Calculated properties

pristine W(110), reaction MeSO3H → CH3O3S* + H* (by C-H scission; MeSO3H = methanesulfonic acid), 1.13 nm² supercell
functional: rev-vdW-DF2//r²SCAN+rVV10
remark: not checked against measurements
reaction energy from the separated reactants to the adsorbed products, with the surface annealed: -1.85 eV

gaseous MoO2Cl⁻, triplet, anion of: chlorodioxomolybdenum
functional: ωB97X-D3(BJ)
remark: a ground state's spin is unsure
zero-point vibrational energy (ZPVE): 0.173 eV

[Si(C7H4O3)(OH)3]- (solvent: water), trigonal bipyramidal, singlet, ligand bound by 1 carboxyl O and 1 phenolic O; ligand, in any protonation state: salicylate
functional: ωB97M-V/SMD//B3LYP-D4 with no outer waters
q_IAO(Si): 1.88 e
intrinsic atomic orbital charge on the salicylate ligand: -1.25 e
mean IAO charge of the hydroxo ligands: -0.54 e
highest IAO charge on any H atom: 0.403 e

tetragonal (P42/nmc) ZrO2 with N on 3.12% of the anion sites and F on 3.12% of the anion sites, stress-free, Zr32O60N2F2 cell
functional: HSE06 hybrid DFT
remark: not checked against measurements
smallest pseudocubic lattice constant: 5.087 Å
b_pc (a_pc ≤ b_pc ≤ c_pc): 5.088 Å
longest pseudocubic axis: 5.214 Å

interstitial H near the interface of amorphous Al2O3 on amorphous In3GaZn2O8, 3.2 Å into the amorphous Al2O3 from interface 1, bonded to 1 O at charge +1, bonded to 2 Al + 1 Zn at charge -1, Fermi level at the VBM of amorphous In3GaZn2O8, against H2 molecules
functional: HISS
remark: one site in one model; not checked against measurements
formation energy of the +1 charge state: -3.39 eV
formation energy of the 0 charge state: 2.58 eV

amorphous 1:3:6 indium-gallium-zinc oxide, O atom (of those within 4 Å) whose 1s level changes most at an O vacancy (charge 0)
functional: LAK with a full core hole on r²SCAN geometries
remark: such values missed their lab check; a learned potential made the glass; some sites may ionize in a larger cell; some sites include a lasting rearrangement of the glass
intensity-weighted mean energy of O K-edge absorption in the 528–548 eV range, averaged over 17 sites, with spectra broadened by 1 eV and calibrated to the measured peak of ZnO: 538.56 eV
center of gravity of the O K-edge absorption spectrum between 528 and 548 eV (broadened by 1 eV, calibrated against the measured peak of ZnO, lowest of 17 sites): 538.31 eV
highest O K-edge XAS centroid among 17 sites (528–548 eV window, 1 eV broadening, aligned to the experimental peak of ZnO): 539.03 eV
1σ width of the distribution of O K-edge spectral centroids over 17 absorbing sites: 0.19 eV
average centre of mass of the K-edge X-ray absorption spectra of the 3 oxygen atoms bound to 2 Ga and 1 Zn, taken between 528 and 548 eV with 1 eV broadening on an energy axis calibrated to the measured ZnO peak: 538.63 eV
average centre of mass of the K-edge X-ray absorption spectra of the 6 oxygen atoms bound to 1 Ga and 3 Zn, taken between 528 and 548 eV with 1 eV broadening on an energy axis calibrated to the measured ZnO peak: 538.64 eV

SiH2Cl2 adsorbed on Cu(111)
functional: detailed balance with unit sticking on optB88-vdW//rev-vdW-DF2
remark: the same calculation in rev-vdW-DF2 missed its lab check on binding energies
desorption rate constant at 200 °C, log10(k/s⁻¹): 12.7
desorption rate constant at 300 °C, log10(k/s⁻¹): 13.3
desorption rate constant at 400 °C, log10(k/s⁻¹): 13.7

NaCl-type Al0.83Sc0.17N with La substituting 4.17% of the cations, fully relaxed, single Al38Sc8La2N48 SQS
functional: DFT-LDA
remark: the same calculation in r2SCAN+rVV10 missed its lab check
ΔE relative to wurtzite: 222.9 meV per formula unit

gas-phase reaction SnCl3(OMe) → SnCl3 + OMe
functional: r²SCAN-D4//PBE0-D3(BJ)
remark: not checked against measurements
DH_298 (bond dissociation enthalpy): 271.9 kJ/mol

XeF2 on a (2×1)-O overlayer at threefold hollows on Mo(110), θ_O = 1/2 ML, coverage 0.89 per nm², reacted: split into Xe (unbound) and 2 × F (on Mo), 2 Xe-F bonds opened
functional: r²SCAN+rVV10
minimum F-Mo distance between adsorbate F and surface Mo: 2.10 Å

PRhTa (space group Pnma, orthorhombic), r2SCAN cell and atomic positions, with c > a > b
functional: r2SCAN meta-GGA
average Fermi velocity: 3.27 ×10⁵ m/s

pristine Ru(0001), reaction acetone → C3H5O* + H* (by C-H scission), A = 1.01 nm², P = 10 Pa
functional: transition-state theory on rev-vdW-DF2//r²SCAN+rVV10
remark: this method missed its lab check on sticking probabilities; assumes that the H is carried off
log10 of the site-normalised net rate (s⁻¹) at 150 °C, parallel reactions not considered: 4.5
log10 of the site-normalised net rate (s⁻¹) at 250 °C, parallel reactions not considered: 4.5
log10 of the site-normalised net rate (s⁻¹) at 350 °C, parallel reactions not considered: 4.2
log10 of the site-normalised net rate (s⁻¹) at 450 °C, parallel reactions not considered: 3.8

gas-phase reaction In(acac)3 → In(acac)2 + acac, acac: acetylacetonato
functional: PBE0-D3(BJ)
remark: not checked against measurements
DH_298 (bond dissociation enthalpy): 357.3 kJ/mol
ΔS_rxn at 298 K and 1 bar: 230 J/(mol K)

surface step SiH3OC(CH3)(CHC(CH3)(O))* → acac* + SiH3* on the Co/Si-terminated CoSi2(110) surface, acac: acetylacetonate
functional: optB88-vdW//rev-vdW-DF2
remark: the same calculation in rev-vdW-DF2 missed its lab check; a lower, chelated state may have been missed; it probably has a faster way to split
forward activation barrier from the adsorbed reactant: 0.97 eV

amorphous In-Ga-Zn oxide (In:Ga:Zn = 1:1:2), O atom (bonded to 1 In and 2 Zn; 2.93 Å from the defect) at an O vacancy (charge +2; the missing O was bonded to 2 In and 2 Zn; nearest metals Zn at 2.1 Å, In at 2.1 Å, In at 2.5 Å, Zn at 2.7 Å and Zn at 3.3 Å)
functional: LAK on r²SCAN geometries
remark: such values missed their lab check; a learned potential made the glass
¹⁷O C_Q: 4.49 MHz

gaseous Ru(MeCp)(NH2)⁻, doublet, anion of: amido(methylcyclopentadienyl)ruthenium
functional: ωB97X-D3(BJ)
zero-point vibrational energy (ZPVE): 3.670 eV

a-Si3N4 with 4.3 NH2/nm² and 4.3 NH/nm², H2O adsorbed on a full inhibitor layer of benzenethiol (bound by PhSH + NH2* → C6H5S* + NH3; 3.4 per nm²), 1.16 nm² supercell
functional: r²SCAN+rVV10
remark: this method missed its lab check on layers' densities and losses; one patch of a glass that a learned potential made; the slab has a lower form
energy of molecular adsorption, with negative values meaning bound: -0.35 eV

amorphous SrTiO3, reaction Ti-O + H2O → Ti-OH + H-O of one molecule with one Ti-O bond, at one 1.83 Å bond picked as typical, with the attacked Ti bonded to 5 O, and the leaving O to 2 Ti and 2 Sr at angles of 90°, 94° and 129° to the bond
functional: rev-vdW-DF2 on r²SCAN+rVV10 geometries
remark: the same calculation in r2SCAN+rVV10 missed its lab check on reaction energies; a learned potential made the glass; other bonds change too; the search is unsure in glasses with a metal; the attacked bond doesn't fully break
reaction energy ΔE referenced to the isolated molecule and the bare glass, negative if favorable: -0.01 eV

Cl3MoO (space group P21/c, monoclinic)
functional: rev-vdW-DF2
remark: has imaginary modes; open d shells are described poorly without a U; only collinear orders in a small cell were searched
M_tot per f.u.: 0.00 μ_B
largest atomic magnetic moment: 0.78 μ_B

4H-CSi, substitutional rhodium impurity at the silicon site, h configuration on the Si sublattice, M(q = -1) = 2 μ_B, M(q = -2) = 3 μ_B
functional: r2SCAN meta-GGA
mass-weighted structural difference ΔQ = (Σ m_i ΔR_i²)^½ between charge states -1 and -2: 0.59 amu^½ Å
maximum atomic displacement between charge states -1 and -2: 0.07 Å

tetragonal (P42/nmc) phase of Hf0.5Zr0.5O2 with cation-site La on 12.5% of cation sites and anion-site F on 6.25% of anion sites, fully relaxed, single Hf14Zr14La4O60F4 SQS
functional: r²SCAN+rVV10
remark: the tetragonal cell is distorted, and is tetragonal only on average
ECN(La): 7.8
mean bond length at La sites: 2.435 Å
ECN(Hf): 6.3
mean bond length at Hf sites: 2.125 Å
ECN(Zr): 6.8
mean bond length at Zr sites: 2.153 Å

GaInO4Zn (space group P2/m, monoclinic), substitutional nitrogen impurity at the oxygen site adjacent to a substitutional tin impurity at the gallium site, Ga and Zn ordered in rows, charge +1, spin 1/2, on the O site with 2 Ga and 2 Zn at a mean 2.03 Å, about C1 symmetry, nucleus: Ga with 4 O at 1.86 to 2.23 Å and 1 N at 1.92 Å, 1.92 Å from the atom with the most spin
functional: r²SCAN on HSE06 geometries
⁶⁹Ga quadrupole coupling constant: 17.5 MHz
net unpaired spin inside the atomic Voronoi polyhedron: -0.009 electrons

bare anatase TiO2(101), recoil ejection of O from the surface, 10.32 eV O recoil perpendicular to and away from the surface, site 0.64 Å below the outermost atom, 3 O–Ti surface bonds, cell area 1.16 nm², 0 K, one run
functional: r²SCAN molecular dynamics
instantaneous E_k of O in the surface-normal direction at 59.15 fs: 0.93 eV

the sublimation 1/2 Ga2(C7H17N2O)2(Me)4(s) → GaC9H23N2O(g) (C7H17N2O has SMILES CN(C)CC([O-])CN(C)C), molecular crystal, space group P-1, 1 formula unit per primitive cell, hypothetical packing copied from the In analogue, an ordered model of a disordered crystal
functional: rev-vdW-DF2
remark: this method missed its lab check on differences between like compounds; this functional's sublimation energies depend on the pseudopotentials
static energy of sublimation ΔE_sub, phonons and molecular vibrations excluded: 114.6 kJ/mol
heat of sublimation at 298 K (approximated as static energy − 2RT): 109.6 kJ/mol

isolated Mo atom on defective free-standing ML 1T-PtS2 (one V_S, upper S sublayer)
functional: rev-vdW-DF2 on r²SCAN+rVV10 geometries
remark: not checked against measurements; a trap on the path costs more to leave; from below, a trap on the path costs more to leave; assumes that the spin changes freely; leaving the opening costs more
penetration barrier from above, relative to the landing site: 1.23 eV
activation energy for passing through the sheet from below, starting from the landing site: 0.72 eV

AlI2* dissociation to AlI* + I* on the Al3Sc(111) surface exposing both Al and Sc
functional: rev-vdW-DF2
d_TS(Al-I), breaking bond: 3.06 Å
ν‡ (magnitude of the imaginary frequency, fixed slab): 62 cm^-1
total net Bader charge of the adsorbed species in the TS geometry: -0.74 e
ZPE correction to E_a,fwd: -0.01 eV

amorphous HfO2 surface bearing 6.7 OH groups per nm², (cyclopentadienyl)trimethoxohafnium adsorbed on a full inhibitor layer of bis(dimethylamino)dimethylsilane (bound by SiMe2(NMe2)2 + H* → SiC4H12N* + C2H7N; 1.7 per nm²), A = 1.19 nm², P = 10 Pa
functional: transition-state theory on r²SCAN+rVV10
remark: not checked against measurements; one patch of a glass that a learned potential made; with estimated vibrations
lg θ_eq for molecular adsorption at 250 °C, with no reactions considered: -7.1

Mo(N(CH3)2)4 adsorbed on Si-terminated hexagonal MoSi2(10-11)
functional: optB88-vdW//rev-vdW-DF2
remark: the same calculation in rev-vdW-DF2 missed its lab check on binding energies
harmonic ΔG_ads at 200 °C, 10 Pa: -0.49 eV
harmonic ΔG_ads at 300 °C, 10 Pa: -0.11 eV
harmonic ΔG_ads at 400 °C, 10 Pa: 0.28 eV

the gas-phase dissociative electron attachment e⁻ + CF3COOH → CF3 + HOCO⁻, parent molecule: trifluoroacetic acid
functional: PBE0-D3(BJ)//ωB97X-D3(BJ)
remark: not checked against measurements
thermodynamic threshold energy at 0 K: 2.43 eV

HfO4Zr (space group Pc, monoclinic), substitutional iron impurity at the hafnium site, polar orthorhombic phase, Hf and Zr in alternate (001) planes, charge +2, spin 2, about C1 symmetry, nucleus: O with 1 Fe at 1.83 Å and 2 Zr at 2.14 to 2.22 Å, 1.83 Å from the atom with the most spin
functional: PBEsol on HSE06 geometries
remark: a lower, rearranged state exists; the ground state is unsure
isotropic ¹⁷O HFCC: -3.41 MHz
A_dip(¹⁷O) (A∥ = A_iso + 2A_dip): 3.69 MHz
oxygen-17 quadrupole coupling constant (QCC): -5.65 MHz
net unpaired spin inside the atomic Voronoi polyhedron: 0.112 electrons

amorphous 5:1:3 indium-gallium-zinc oxide, Zn atom (bonded to 4 O at 1.90 to 2.02 Å), pristine, quenched model 3
functional: r2SCAN meta-GGA
remark: such values missed their lab check; a learned potential made the glass
⁶⁷Zn quadrupolar coupling constant C_Q: 22.5 MHz
η_Q: 0.26

gaseous RuCl2Br2⁻, quartet, anion of: dibromodichlororuthenium
functional: ωB97X-D3(BJ)
central atom–ligand distance d(Ru–Cl): 2.278 Å
central atom–ligand distance d(Ru–Br): 2.421 Å
θ_Br-Ru-Br: 90 deg
smallest Br–Ru–Cl valence angle: 90 deg
largest Br–Ru–Cl bond angle: 176 deg
θ_Cl-Ru-Cl: 90 deg